DFT results

With r²SCAN, we obtain for MgHgZn2O4 in P3m1 an E_f of -1.55 eV per atom.
Calculations on Mg4S2SeTe in Amm2 with GGA-PBEsol yield an E_f of -1.18 eV per atom.